Calculated properties

r2SCAN predicts that LiMgPdSn-type CoFeMnGe has an occupation n_3d per Mn atom of 5.9, a Mn 3d-band center vs. E_F (occupied states) of -2.42 eV, an occupation n_3d per Fe atom of 6.8, a Fe 3d-band center vs. E_F (occupied states) of -2.63 eV, an occupation n_3d per Co atom of 7.9 and a Co 3d-band center vs. E_F (occupied states) of -2.49 eV.
r2SCAN predicts that Pd9TiHf2 (P4/mmm) has a Hf 5d contribution to N(E_F) in states per eV per Hf atom of 0.069, a Ti 3d contribution to N(E_F) in states per eV per Ti atom of 1.11 and a Pd 4d contribution to N(E_F) in states per eV per Pd atom of 0.037.
r2SCAN+U predicts that Li4Cr3VO8 (P2/m) has a formation enthalpy of -2.42 eV per atom.
r2SCAN predicts that WTa (C2/m) has a stiffness matrix element C46 of 1.6 GPa.
r2SCAN predicts that VSnSe2 (P6_3/mmc) has a volume of 22.6 Å³ per atom.
r2SCAN predicts that Ag5TeS6 (C2/m) has a ⟨V_Bader⟩(Ag) of 17.4 Å³, a ⟨V_Bader⟩(Te) of 18.8 Å³ and a ⟨V_Bader⟩(S) of 21.1 Å³.
r2SCAN predicts that CuYBC (P4/nmm) has a plasma energy of 4.11 eV, a Fermi-surface rms average of v_F of 5.93 ×10⁵ m/s, an electrical resistivity times electron MFP of 18.2 ×10⁻¹⁶ Ω m², a minimum unscreened plasma frequency of 3.11 eV, a highest plasma frequency ω_p in any direction of 4.52 eV and a best-axis ρλ of 15.0 ×10⁻¹⁶ Ω m².
r2SCAN+rVV10 predicts that C18H12BrNO3 (P1) has an occupation n_2p per C atom of 2.8, a DOS-weighted average of E − E_VBM over occupied C 2p states of -4.87 eV, an occupation n_1s per H atom of 0.7, a DOS-weighted average of E − E_VBM over occupied H 1s states of -5.82 eV, an occupation n_2p per O atom of 4.3 and a DOS-weighted average of E − E_VBM over occupied O 2p states of -4.75 eV.
r2SCAN predicts that PtGe3P2 (P1) has a hull distance of 81 meV/atom, an E_coh of 4.33 eV per atom, a theoretical density of 7.08 g cm⁻³ and an E_form (SOC) of -0.313 eV per atom.
r2SCAN+rVV10 predicts that Sr3CaPo4 (Cmmm) has a ⟨V_Bader⟩(Sr) of 21.1 Å³, a ⟨V_Bader⟩(Ca) of 16.0 Å³ and a ⟨V_Bader⟩(Po) of 56.6 Å³.
r2SCAN gives ULiNaS3 (P2_1/m) a minimum Li–S interatomic distance of 2.58 Å, a minimum U–S interatomic distance of 2.59 Å and a minimum Na–S interatomic distance of 2.81 Å.
r2SCAN+U gives VCaF6 (C2/m) a m_e* of 13.00 m_e.
r2SCAN+rVV10 shifted to the HSE06 gap gives CrSe3 (P2_1/m) a n (λ = 589 nm, E at 28° to c) of 3.40, a refractive index at 589 nm for light polarized along b of 3.74 and a n (λ = 589 nm, E at 34° to a) of 4.06.
r2SCAN shifted to the HSE06 gap predicts that CaRb2P4O12 (I-4) has a long-wavelength index of refraction of 1.56, a clamped-ion dielectric permittivity ε(∞) of 2.43, an optical constant n at 589 nm of 1.57, a birefringence Δn at long wavelengths of 0.011, a Δn(589 nm) of 0.011 and an Abbe no. of 82.
r2SCAN gives black dioptase (CuSiO3) (R-3) an electron DOS effective mass of 11 m_e, a N_c at 300 K of 9.3e+20 cm^-3, an energy separation to the next conduction band of the same spin of 0.00 eV, a hole effective mass of 12 m_e, a valence-band density-of-states effective mass of 6.5 m_e and a 300 K effective density of valence-band states N_V of 4.1e+20 cm^-3.
r2SCAN predicts that Ba8Pd3Pt2 (C2/m) has a calculated fundamental gap including spin–orbit effects of 0.00 eV.
r2SCAN predicts that Sn4CuRh (I4/mcm) has a Rh 4d contribution to N(E_F) in states per eV per Rh atom of 0.37, a Cu 3d contribution to N(E_F) in states per eV per Cu atom of 0.059, a Sn 5s contribution to N(E_F) in states per eV per Sn atom of 0.080 and a Sn 5p contribution to N(E_F) in states per eV per Sn atom of 0.18.
r2SCAN predicts that AmReH9 (P63/mmc) has an occupation n_1s per H atom of 1.0 and a DOS-weighted average of E − E_VBM over occupied H 1s states of -5.56 eV.
r2SCAN+U predicts that IrNp3Rb2O12 (P1) has a calculated energy gap of 0.08 eV.
r2SCAN predicts that MoCo2Si (P4/mmm) has a g(E_F) of 0.54 per eV per atom.
r2SCAN gives Al2BaO4 (Pnma) a bandgap pressure coefficient α_P of 33.7 meV/GPa, a calculated ∂E_g/∂(ln V) of -4.28 eV, a calculated hydrostatic deformation potential of the lowest direct gap (dE/d ln V) of -4.27 eV and an incompressibility K of 127 GPa.
r2SCAN+rVV10 gives SnTaTe2 (P63/mmc) a V_zz at the Te nucleus of 4.14 ×10²¹ V/m² and an asymmetry parameter η of the Te EFG tensor of 0.00.
r2SCAN+rVV10 predicts that C16H12ClFO2S (P-1) has a size of the Cl NMR quadrupolar coupling C_Q of 68.5 MHz, a highest nuclear quadrupole resonance frequency of chlorine of 34.3 MHz, a V_zz at the F nucleus of 27.1 ×10²¹ V/m² and an asymmetry parameter η of the F EFG tensor of 0.18.
r2SCAN gives the Mössbauer hyperfine parameters of 119Sn in Sn2Ni2Th (P4/nmm) a mean IS (vs. CaSnO3 or SnO2) of 1.61 mm/s.
r2SCAN+rVV10 gives Pa2YNa3Te6 (C2/m) a g(E_F) of 0.54 per eV per atom.
r2SCAN gives Ga2Rh5Ca2Si (P4/mbm) an intensity reflection coefficient at 450 nm of 43 %, an intensity reflection coefficient at 550 nm of 51 %, an intensity reflection coefficient at 633 nm of 50 % and an intensity reflection coefficient at 650 nm of 50 %.
r2SCAN gives Hf3NiIr2ZnAl2 (Amm2) a plasma energy of 3.32 eV, a Fermi-surface rms average of v_F of 3.55 ×10⁵ m/s, an electrical resistivity times electron MFP of 17.4 ×10⁻¹⁶ Ω m², a minimum unscreened plasma frequency of 2.02 eV, a highest plasma frequency ω_p in any direction of 4.83 eV and a best-axis ρλ of 8.54 ×10⁻¹⁶ Ω m².
r2SCAN+rVV10 gives ScPSe2S2 (P-1) an electron effective mass in a direction tilted 21 degrees from the a axis of 0.59 m_e, an effective mass of electrons at an angle of 22° to the crystallographic b axis of 1.1 m_e and an electron effective mass at 22° from [1−11] of 2.7 m_e.
r2SCAN gives SrIn5Al (P4/mmm) a ⟨V_Bader⟩(Sr) of 19.2 Å³, a ⟨V_Bader⟩(In) of 30.2 Å³ and a ⟨V_Bader⟩(Al) of 17.5 Å³.
r2SCAN+U predicts that Pu3AgK4O12 (C2/m) has a net spin magnetisation including spin-orbit coupling of 4.70 μB per formula unit.
r2SCAN gives AlRu4Hf5 (P4/mmm) an average Bader charge of Hf of 1.43 e, an average Bader charge of Ru of -1.60 e and an average Bader charge of Al of -0.73 e.
r2SCAN+U predicts that Cu2MnP2O8 (P1) has a stiffness matrix element C45 of -7.5 GPa, a stiffness matrix element C46 of 3.3 GPa and a stiffness matrix element C56 of -10.1 GPa.